According to PBEsol, AcN (actinium nitride) (space group P6<sub>3</sub>mc) (+1.5% biaxial strain in (0001), no Poisson relaxation) has a lowest q = 0 optical phonon frequency ν<sub>opt</sub> (minus sign if imaginary) of 65.52 cm^-1.
At the PBE level, a sheet of W2Se3S (+1.2% biaxial strain in its plane) shows a computed minimum vertical band gap of 1.461 eV.